Calculated properties

Within RPBE//rev-vdW-DF2, Al(N(CH3)2)2Cl adsorbed on Al-terminated D0₂₃-ZrAl3(110) (remark: the same calculation in rev-vdW-DF2 missed its lab check) is found to have an adsorption energy (negative if bound) of -1.50 eV and a formation energy (against Al(s), CH4(g), NH3(g), HCl(g) and H2(g)) of 1.69 eV.
MoO2I2* → MoOI2* + O* on Mo(321) already carrying 12.6 × 10¹⁴ NH/cm² (lateral cell area: 1.11 nm²) was studied in harmonic transition-state theory on optB88-vdW//rev-vdW-DF2 (remark: the same calculation in rev-vdW-DF2 missed its lab check on clean surfaces' barriers; the barrier may be too high, as the path starts above the reactants' lowest state; the layer rearranges into a higher form than its reference, and a lower one may exist; may be too fast, as any rise to the separated fragments isn't counted), where its log10 of the reaction probability per collision from the gas (300 °C, if the layer doesn't block it) equals 0.0.
Within r²SCAN, the Ca(Ga)-Zr(Ga) complex in beta-Ga2O3 (charge 0, on the Ga site with 6 O at 1.94 to 2.07 Å, atom: Ca with 6 O at 2.16 to 2.35 Å, part of the defect) is found to have a Bader charge of Ca (ground state) of 1.55 e.
A Ga atom (bonded to 4 O; 3.89 Å from the defect) at an O vacancy holding one H (charge +1; as H on metal; the missing O was bonded to 3 In and 1 Ga; nearest metals Ga at 1.9 Å, In at 2.3 Å, In at 2.6 Å, In at 2.7 Å and Ga at 3.6 Å) in amorphous In-Ga oxide (In:Ga = 1:1) was studied in r²SCAN (remark: such values missed their lab check; a learned potential made the glass), where its quadrupole coupling C_Q of ⁷¹Ga equals 19.9 MHz and its field-gradient asymmetry η equals 0.19.
Within rev-vdW-DF2, an ordered monolayer of the alkyne C14H26 (R-C≡CH → RCC* + ½ H2, R = dodecyl) on clean Pt(111) (remark: not checked against measurements; a small difference, which magnifies errors) is found to have a reaction energy per added molecule (on going from 3.75 to 4.28 per nm², negative if favourable) of -1.8 eV and a reaction energy per added molecule (on going from 4.28 to 5.00 per nm², negative if favourable) of -1.9 eV.
Within rev-vdW-DF2//r2SCAN+rVV10, B2H6 adsorption on GaN(0001) covered by OH on 0.75 and H2O on 0.25 of the top Ga atoms (non-dissociative adsorption, θ = 0.95 nm⁻²) (remark: not checked against measurements; the slab has an unscreened polarization field; the surface is metastable, as it has a lower form; at best metastable, as a reacted form is lower in r2SCAN+rVV10) is found to have an adsorption energy (negative if bound) of -0.28 eV.
Ti_6 cluster on monolayer MoTe2 (without surface reaction) was studied in GGA-PBEsol (remark: the same calculation in r2SCAN+rVV10 missed its lab check; the flat form isn't level), where its energy of the heaped or upright form less the flat-lying form equals -1.42 eV.
Within r²SCAN, polar orthorhombic (Pca21) ZrO2 with Ho on 12.5% of the cation sites and compensating vacancies on 3.12% of the O sites (stress-free, one quasi-random Zr28Ho4O62 cell) (remark: not checked against measurements; a more distorted form of the stress-free polar phase is lower) is found to have a Hill bulk modulus of 201 GPa and a Hill shear modulus of 89 GPa.
Within PBEsol on rescaled r2SCAN geometries, (0001) cleavage through a layer of substitutional Sn on Ru sites in Ru (space group P63/mmc, No. 194) (tin sheet concentration 3.95/nm², equivalent to 1 in every 4 primitive planar cells, neutral supercell, split at an interlayer distance of 2.13 Å) (remark: not checked against measurements; may be of another magnetic state) is found to have a change in the rigid work of separation per Sn atom (from the pure crystal's) of -1.89 eV, a peak traction (in rigid separation, estimated at r2SCAN's peak opening) of 35.1 GPa and a relative change in the peak traction (from the pure crystal's, estimated at r2SCAN's peak opening) of -16.6 %.
Co diffusion along the coincidence interface of Rh(111) with β-Si3N4(0001) (matched at 25:3 surface cells, rotated by 30°, Si3N4 strained by 2% and 2%) was studied in GGA-PBEsol (remark: the same calculation in r2SCAN missed its lab check; an idealized interface), where its segregation energy from its most stable site in bulk Rh (negative if bound) equals -0.27 eV.
Within transition-state theory on RPBE with r2SCAN+rVV10's prefactor, a single W adatom on the Cu(111) surface alloy with 25 at.% Au in the outermost layer (remark: not checked against measurements; the added element's arrangement is assumed) is found to have a rate per path of hopping in the easiest direction (25 °C) of 8e+08 s⁻¹, a rate per path of hopping in the easiest direction (100 °C) of 3.6e+09 s⁻¹, a rate per path of hopping in the easiest direction (250 °C) of 2.1e+10 s⁻¹ and a rate per path of hopping in the easiest direction (400 °C) of 5.3e+10 s⁻¹.
An In atom (in C2H6In; bonded to 2 C, and to 2 O of the surface) of the adsorbed product of the step O-H* + InMe3 → O-InMe2* + CH4 on (-111)-oriented monoclinic HfO2 after surface hydroxylation (2.3 × 10¹⁴ terminal and 2.3 × 10¹⁴ bridging OH groups/cm²) (θ = 0.76 nm⁻²) was studied in PBEsol ΔSCF on r2SCAN+rVV10 geometries (remark: its lab check passed, but had no case like this; its calibration, in a metal, may not carry over; the product may have lower forms), where its core-level In 3d5/2 binding energy (from the vacuum level of the adsorbate-free surface, calibrated to one measured line) equals 449.53 eV.
Interstitial He at the 1/2⟨110⟩ edge dislocation in Ag (space group Fm-3m) (Burgers vector 1/2⟨110⟩, line along ⟨112⟩, glide plane (111), one defect per 9.9 Å of line) was studied in GGA-PBEsol (remark: the same calculation in r2SCAN missed its lab check), where its binding energy to the dislocation (positive if they attract) equals 0.77 eV.
Sn migration by the vacancy mechanism in TiC (space group Fm-3m) (on C's site, paired with a vacancy of C) was studied in PBEsol on r2SCAN geometries (remark: not checked against measurements), where its solute-vacancy binding energy (positive if they attract) equals 0.09 eV.
Within r2SCAN with half a core hole, an O atom (neighbours Ga at 1.81 Å (which has 4 O), Ga at 1.85 Å (4 O), Zn at 1.99 Å (4 O)) in non-crystalline Ga-Zn oxide of metal composition Ga:Zn = 5:1 (pristine, quenched model 2, 1 eV broadening, energies calibrated against the measured ZnO peak) (remark: not checked against measurements; a learned potential made the glass) is found to have a peak cross-section of the O K-edge absorption (1st of 4 peaks) of 0.90 Mb, a peak cross-section of the O K-edge absorption (2nd of 4 peaks) of 1.13 Mb, a peak cross-section of the O K-edge absorption (3rd of 4 peaks) of 1.07 Mb and a peak cross-section of the O K-edge absorption (4th of 4 peaks) of 0.63 Mb.
A Zn atom (bonded to 4 O; 3.90 Å from the defect) at an O vacancy (charge 0; the missing O was bonded to 2 Ga and 1 Zn; nearest metals Ga at 1.5 Å, Ga at 1.7 Å, Zn at 2.6 Å, Zn at 3.2 Å and Ga at 3.6 Å) in non-crystalline Ga-Zn oxide of metal composition Ga:Zn = 2:1 was studied in LAK on r2SCAN geometries (remark: such values missed their lab check; a learned potential made the glass), where its quadrupole coupling C_Q of ⁶⁷Zn equals -13.2 MHz.
Cu on Si's site in 3C-SiC (space group F-43m) (3C polytype, charge +1, spin 1, about C3v symmetry, nucleus: C with 4 Si at 1.88 to 1.89 Å, 4.76 Å from the atom with the most spin, mean of 6 alike) was studied in r2SCAN on HSE06 geometries (remark: in a test radical the isotropic part was over 25% off the all-electron value), where its isotropic ¹³C hyperfine coupling a equals 6.82 MHz and its axial ¹³C hyperfine coupling b (A∥ = a + 2b) equals 2.30 MHz.
An O atom (bonded to 4 Hf at 2.11 to 2.32 Å; 2.5 Å from the defect's centre; 3.5 Å into the amorphous HfO2 from the electrode's outer plane) at H on O's site (1.3 Å outside the electrode's outer plane) in a stack of W(110)/a-HfO2/W(110) MIM structure with 6.2 added oxygen atoms per nm² was studied in PBEsol ΔSCF on r2SCAN geometries (remark: atoms' shifts narrowly missed their lab check; one small model of the interface; the stack has a lower, rebuilt form; the shift's zero is unsure by a few tenths of an eV), where its core-level O 1s binding-energy shift (relative to the mean line 3 to 5.5 Å from the metal in the amorphous HfO2 without the defect) equals 0.08 eV, its initial-state part of the O 1s shift (relative to the mean line 3 to 5.5 Å from the metal in the amorphous HfO2 without the defect) equals 0.18 eV and its final-state (screening) part of the O 1s shift (relative to the mean line 3 to 5.5 Å from the metal in the amorphous HfO2 without the defect) equals -0.10 eV.
Within r²SCAN, the B(Al)-Y(Al) complex in wurtzite AlN (charge 0, Cs symmetry, local vibrational mode: the 2nd highest of 3) (remark: may lie within the host's longitudinal optical band) is found to have an isotope shift of the harmonic wavenumber (¹⁰B in place of ¹¹B at the defect's B) of 24.4 cm-1.
Within RPBE + defect scattering theory, interstitial O next to a vacancy of Al in Al3Ir (space group P63/mmc) (vacancy on the 2b Al site) (remark: not checked against measurements; the lattice has imaginary phonons in one or more functionals; may not be converged with the cell's size; less reliable, as a host atom has left its site; may depend on the cell's size) is found to have a residual resistivity in the dilute limit (averaged over directions) of 33.2 μΩ cm per at.%.
Within HSE06-D3(BJ) on r2SCAN+rVV10 geometries, one F atom on free-standing graphene with a divacancy whose 4 rim atoms each carry one H (remark: barely checked against measurements) is found to have a binding energy (at its deepest site, against the free atom, positive if bound) of 2.38 eV, an energy relative to ½ F2 (at its deepest site) of -1.62 eV and an energy relative to an adatom on the pristine sheet (at its deepest site) of -1.14 eV.
Within r²SCAN, an O atom (bonded to 1 In and 2 Ga; 2.93 Å from the defect) at interstitial H (charge +1; as a hydroxyl; nearest metals Ga at 2.5 Å, In at 2.6 Å, In at 2.8 Å, In at 3.1 Å and In at 3.3 Å) in In-Ga-Zn oxide (amorphous, 3:2:1 metal atomic ratio) (remark: such values missed their lab check; a learned potential made the glass) is found to have a quadrupole coupling C_Q of ¹⁷O of 3.69 MHz and a field-gradient asymmetry η of 0.11.
interstitial H near the Ge(001)/Al2O3 interface (2.2 Å into the amorphous Al2O3 from interface 2, the lower (001) face of Ge against Al2O3, bonded to 1 O at charge +1, bonded to 1 O at charge -1) was studied in HSE (remark: one site in one model; the H stays a proton, with its electrons on the stack's own atoms; this method missed its lab check; includes rebonding), where its mass-weighted displacement ΔQ between the charge states (+1/-1) equals 15.1 amu^½ Å.
the reaction NiCl* → Ni* + Cl* on Ni-terminated δ-Ni2Si(100) (axes b < a < c) precovered with 15.3 Si per nm² (lateral cell area: 1.05 nm²) was studied in optB88-vdW//rev-vdW-DF2 (remark: this method puts whole depositions too far uphill; a bond is so stretched that an adsorbate may be little more than its pieces), where its reaction energy (each species adsorbed separately) equals -0.33 eV.
An O atom (neighbours Ga at 1.87 Å (which has 5 O), Zn at 1.91 Å (5 O), In at 2.15 Å (4 O); 2.62 Å from the defect) at an O vacancy holding one H (charge 0; as H on metal; the missing O was bonded to 2 In and 1 Ga; nearest metals Ga at 2.0 Å, In at 2.1 Å, In at 2.2 Å, In at 3.2 Å and Zn at 3.3 Å) in In-Ga-Zn oxide (amorphous, 1:2:1 metal atomic ratio) was studied in LAK on r2SCAN geometries (remark: not checked against measurements; a learned potential made the glass; it may ionize in a larger cell; this form is never the stable one in HSE06), where its isotropic ¹⁷O hyperfine coupling equals -24.8 MHz, its principal ¹⁷O hyperfine value (smallest in size) equals -20.1 MHz, its principal ¹⁷O hyperfine value (middle in size) equals -20.3 MHz and its principal ¹⁷O hyperfine value (largest in size) equals -34.1 MHz.
Within r2SCAN+rVV10, the reaction W-O + NH3 → W-NH2 + H-O of one molecule with one W-O bond in non-crystalline WO3 (initial state with the molecule next to one representative site: d(W–O) = 1.93 Å, ∠W–O–W = 109°, attacked W neighbors 6 O, leaving O neighbors 2 W) (remark: a learned potential made the glass; its cells are open ones, with large voids) is found to have a distance from the attacked W to the leaving O of 1.91 Å, a distance from the attacked W to the molecule's N of 2.27 Å, a distance from the molecule's N to the transferred H of 1.02 Å and a distance from the leaving O to the transferred H of 2.30 Å.
Within r2SCAN on r2SCAN+rVV10 geometries, a C atom (in C2H7NSSb; bonded to 3 H and N; one of 2 alike) of the adsorbed product of the step O-Sb(NMe2)2* + H2S → O-Sb(NMe2)(SH)* + HNMe2 (earlier: Sb(NMe2)3 binds at O-H and loses NMe2 as HNMe2) on α-cristobalite SiO2(101) with 4.9 single silanols per nm² (coverage 0.61 per nm²) (remark: the product may have lower forms) is found to have a Bader charge of C (ground state) of 0.35 e.
Within r²SCAN, the S(i) defect in TaN (space group P-62m, No. 189) (S kicks out one N and occupies its site, H2S and H2 partial pressures of 1 bar each, neglecting compound formation) (remark: not checked against measurements; the small cell strains the interstitial, raising its energy) is found to have a log10 of the solubility in S atoms per host atom (100 °C) of -65.5, a log10 of the solubility in S atoms per host atom (400 °C) of -37.5 and a log10 of the solubility in S atoms per host atom (800 °C) of -24.4.
Within PBEsol ΔSCF on r2SCAN geometries, Zr on Y's site next to interstitial O in cubic Y2O3 (space group Ia-3) (charge -1, on the Y site with 6 O at 2.25 to 2.33 Å, atom: Y with 7 O at 2.25 to 2.45 Å, 2.3 Å from the defect) (remark: such values missed their lab check, which had only other elements) is found to have a core-level Y 3d binding-energy shift (relative to the same site in the perfect crystal) of -0.31 eV and a core-level Y 3d binding-energy shift (relative to the mean over Y's sites in the perfect crystal) of -0.33 eV.
H3PO4-mediated Ge–O bond scission in the GeO2 model cluster Ge(OH)3-OGe(OH)3 in water (without additional explicit water molecules, etchant 1 mol L⁻¹, associative route) was studied in B3LYP-D4/C-PCM (remark: this method missed its lab check), where its Gibbs energy rise at 25 °C (between the two points that set ωB97M-V's barrier) equals 52.0 kJ/mol.
Within a mean-field microkinetic model on rev-vdW-DF2 (worse than guessing on published processes), thermal ALD of CoSi on Co/Si-terminated CoSi(100) from Co(iPr-amd)2, then SiH3CH3 (doses: 10 Pa for 2 s then 100 Pa for 10 s, with 5 s purges, iPr-amd: N,N'-diisopropylacetamidinate) (remark: this model missed its lab check; growth from the precursor alone may be false; the precursor already loosens a ligand as it lands; the model has no sink for the precursor's carbon, so any that stays limits growth; no growth of CoSi, with solid C favoured; that may be false, as this functional puts deposition too far uphill) is found to have a net Co growth per cycle (300 °C) of 0.00 atoms/nm², a net Si growth per cycle (300 °C) of 0.00 atoms/nm², a net Co growth per cycle (400 °C) of 0.00 atoms/nm² and a net Si growth per cycle (400 °C) of 0.00 atoms/nm².
Ca migration by the vacancy mechanism in ScAl (space group Pm-3m) (starting from Ca on Al's site and a vacancy of Al, whose lowest pair has Ca moved to Sc's site) was studied in optB86b-vdW on r2SCAN geometries (remark: the same calculation in r2SCAN missed its lab check; the whole cell distorts, so it may depend on the cell's size; an upper bound), where its activation energy of diffusion at a fixed vacancy concentration equals 2.49 eV.